With r2SCAN, we obtain for a (100) slab of LaPdGaAl₂ (about 9 Å thick ({100} on the underlying tetragonal axes), with Si for the outermost Al) an electron work function of 3.8 eV.

With PBEsol, we obtain for the (1 1 0) face of tetragonal RuCuAl₃ (space group No. 107) (8.8 Å film) an electron work function of 4.5 eV.

Calculations on the (1 0 0) face of tetragonal Cu₂PS₄ (space group No. 121) (13.3 Å film) with PBEsol yield an electron work function of 5.8 eV.

Calculations on the (1 1 0) face of tetragonal ordered IrIn₀.₂Al₀.₈ (space group No. 123) (8.4 Å film) with optPBE-vdW yield an electron work function of 5.1 eV.

Calculations on the (101̄1) face of hexagonal Mn₂Te₃ (space group No. 193) (8.1 Å film) with HLE17 yield an electron work function of 5.7 eV.

Calculations on the (1 0 0) face of tetragonal ZrTiCu (space group No. 129) (7.6 Å film) with r2SCAN yield an electron work function of 3.5 eV.

With r2SCAN, we obtain for the (101̄0) face of hexagonal Pd₆Ge₂Sb (space group No. 189) (12.3 Å film) an electron work function of 4.6 eV.

With PBEsol, we obtain for a (001) slab of ZrS₂ (about 13 Å thick, with Se for the outermost S) an electron work function of 5.5 eV.

Calculations on the (100) surface of BaPtGe3 (space group I4mm) (4.6 Å film) with PBEsol yield an electron work function of 3.7 eV.

Calculations on lead on the antimony site (3-fold site) in a sheet of Sc₂Sb₂Se₃Te₃ (25% Pb) with r2SCAN (remark: doubtful) yield an electron work function of 5.2 eV.

Calculations on the (1 0 0) face of B19 TiPd (space group No. 51) (9.1 Å film) with TASK yield an electron work function of 3.7 eV.

With r2SCAN, we obtain for the (1 0 0) face of tetragonal CaMg₂Cu₂ (space group No. 139) (4.2 Å film) (remark: doubtful) an electron work function of 3.3 eV.

Calculations on the (101̄0) face of rhombohedral Ba₂IrNiZn₆ (space group No. 166) (7.6 Å film) with HSE06 yield an electron work function of 2.8 eV.

With HSE06, we obtain for the (0 0 1) face of tetragonal TaPd₂ (space group No. 139) (8.4 Å film) an electron work function of 5.3 eV.

With LDA, we obtain for the (112̄0) face of rhombohedral TiAlN₂ (space group No. 166) (8.7 Å film) an electron work function of 4.1 eV.

Calculations on a (110) film of MnNi2Al3 (about 8 Å thick, with Ga for the outermost Al) with HSE06 yield an electron work function of 4.8 eV.

Calculations on the (0 1 0) face of orthorhombic V₃C (space group No. 62) (16.4 Å film) with r2SCAN+rVV10 yield an electron work function of 4.1 eV.

Calculations on the (1 0 1) face of tetragonal Hf₃Zn₂ (space group No. 123) (9.5 Å film) with vdW-DF2 yield an electron work function of 4.3 eV.

Calculations on the (1 0 0) face of tetragonal ScCoBN (space group No. 129) (8.2 Å film) with HSE06 yield an electron work function of 3.8 eV.

With PBEsol, we obtain for the (101̄0) face of hexagonal KPbBi (space group No. 186) (12.1 Å film) an electron work function of 3.4 eV.

Calculations on the (1 0 1) face of tetragonal HfTa₂Ge₂ (space group No. 127) (12.5 Å film) with PBEsol yield an electron work function of 4.0 eV.

With PBEsol, we obtain for the (0001) face of rhombohedral FeCuO₃ (space group No. 148) (9.1 Å film) (remark: not the ground state) an electron work function of 5.3 eV.

Calculations on the (110) surface of orthorhombic PtSi (space group Pnma) (7.6 Å film) with GAM yield an electron work function of 4.7 eV. In the lab, PtSi (Pnma) shows a work function of 5.4 eV (300 K).

With r2SCAN, we obtain for the (1 1 0) face of monoclinic Y₈FeGa₂ (space group No. 12) (14.3 Å film) an electron work function of 3.1 eV.

With r2SCAN+rVV10, we obtain for the (112̄0) face of rhombohedral LaCrAs₂ (space group No. 166) (8.0 Å film) an electron work function of 3.7 eV.

With PBEsol, we obtain for the (1 0 0) face of orthorhombic TlNiO₃ (space group No. 62) (10.6 Å film) (remark: doubtful) an electron work function of 5.9 eV.

Calculations on the (0 1 0) face of orthorhombic Pd₃Ge (space group No. 62) (11.6 Å film) with HSE06 yield an electron work function of 4.4 eV.

With LDA, we obtain for a (100) slab of Zr₃Ga₃Al (about 10 Å thick (on the ordered crystal's own axes)) an electron work function of 4.0 eV.

Calculations on a (001) slab of DyTiGe (about 8 Å thick, with Sc for the outermost Dy) with HSE06 (remark: doubtful) yield an electron work function of 3.0 eV.

Calculations on the (1 0 0) face of tetragonal ScZn₂Ga₂ (space group No. 139) (7.8 Å film) with r2SCAN+rVV10 yield an electron work function of 4.4 eV.

With HSEsol, we obtain for the (0 1 0) face of monoclinic IrSbAs (space group No. 14) (9.5 Å film) an electron work function of 5.0 eV.

With HSEsol, we obtain for a (001) slab of Ba₃Ag₂Sn₂ (about 8 Å thick (on the ordered crystal's own axes), with Si for the outermost Sn) an electron work function of 2.3 eV.